Simulation summary

Compound  Symmetry  Method  Result
CaZnP2O7  P21/c  r²SCAN  elastic modulus c$_{44}$ 43.9 GPa; elastic modulus c$_{55}$ 39.6 GPa; elastic modulus c$_{66}$ 42.5 GPa; elastic modulus c$_{15}$ -13.7 GPa; elastic modulus c$_{25}$ -17.9 GPa; elastic modulus c$_{35}$ -4.1 GPa
Ni$_4$Sc$_3$Si$_4$  Immm, no. 71  r²SCAN  elastic modulus c$_{11}$ 268 GPa; elastic modulus c$_{12}$ 89.6 GPa; elastic modulus c$_{13}$ 90.3 GPa; elastic modulus c$_{22}$ 303 GPa; elastic modulus c$_{23}$ 65.6 GPa; elastic modulus c$_{33}$ 300 GPa
triclinic IrTb6I10  P-1  r2SCAN+rVV10  elastic modulus c$_{45}$ 1.2 GPa; elastic modulus c$_{46}$ -1.3 GPa; elastic modulus c$_{56}$ -0.2 GPa
In$_2$Mg$_5$  Ibam, no. 72  r²SCAN  elastic modulus c$_{44}$ 23.5 GPa; elastic modulus c$_{55}$ 30.0 GPa; elastic modulus c$_{66}$ 14.9 GPa
NpCe$_2$K$_2$S$_6$  C2/m, no. 12  r2SCAN+rVV10  elastic modulus c$_{44}$ 16.0 GPa; elastic modulus c$_{55}$ 16.5 GPa; elastic modulus c$_{66}$ 28.7 GPa; elastic modulus c$_{15}$ -6.4 GPa; elastic modulus c$_{25}$ 5.1 GPa; elastic modulus c$_{35}$ -1.2 GPa
SnInHf$_6$  Pm$\bar{3}$, no. 200  r²SCAN  elastic modulus c$_{11}$ 230 GPa; elastic modulus c$_{12}$ 56.1 GPa; elastic modulus c$_{44}$ 40.4 GPa
Ca2La3Rh2  C2/m  r²SCAN  elastic modulus c$_{46}$ -1.4 GPa
scheelite-type lutetium orthovanadate  -  r²SCAN  elastic modulus c$_{16}$ 29.8 GPa
PdCaSi  Imm2, no. 44  r²SCAN  elastic modulus c$_{44}$ 45.3 GPa; elastic modulus c$_{55}$ 49.5 GPa; elastic modulus c$_{66}$ 36.6 GPa
TlMo2O2Cl7  P-1  r2SCAN+U+rVV10  elastic modulus c$_{45}$ 1.7 GPa; elastic modulus c$_{46}$ -1.2 GPa; elastic modulus c$_{56}$ -3.9 GPa
ZnAuAgZr  F$\bar{4}$3m, no. 216  r²SCAN  elastic modulus c$_{11}$ 146 GPa; elastic modulus c$_{12}$ 124 GPa; elastic modulus c$_{44}$ 57.7 GPa
Mg$_2$CaSrSi$_2$  P$\bar{3}$m1, no. 164  r²SCAN  elastic modulus c$_{11}$ 112 GPa; elastic modulus c$_{12}$ 28.8 GPa; elastic modulus c$_{13}$ 27.7 GPa; elastic modulus c$_{33}$ 47.0 GPa; elastic modulus c$_{44}$ 38.9 GPa; elastic modulus c$_{14}$ 1.5 GPa
In$_6$Pd$_3$Sr$_2$  P$\bar{6}$2m, no. 189  r²SCAN  elastic modulus c$_{11}$ 94.9 GPa; elastic modulus c$_{12}$ 52.7 GPa; elastic modulus c$_{13}$ 42.8 GPa; elastic modulus c$_{33}$ 90.3 GPa; elastic modulus c$_{44}$ 20.9 GPa
Pd$_3$Sr$_2$AsP$_2$  Immm, no. 71  r²SCAN  elastic modulus c$_{11}$ 161 GPa; elastic modulus c$_{12}$ 57.2 GPa; elastic modulus c$_{13}$ 79.5 GPa; elastic modulus c$_{22}$ 131 GPa; elastic modulus c$_{23}$ 60.3 GPa; elastic modulus c$_{33}$ 176 GPa
Rb$_2$LiLaB$_2$O$_6$  P2$_1$/c, no. 14  r²SCAN  elastic modulus c$_{11}$ 96.1 GPa; elastic modulus c$_{12}$ 37.5 GPa; elastic modulus c$_{13}$ 42.4 GPa; elastic modulus c$_{22}$ 92.6 GPa; elastic modulus c$_{23}$ 30.5 GPa; elastic modulus c$_{33}$ 106 GPa
CuIrRuSi  F$\bar{4}$3m, no. 216  r²SCAN  elastic modulus c$_{11}$ 413 GPa; elastic modulus c$_{12}$ 209 GPa; elastic modulus c$_{44}$ 126 GPa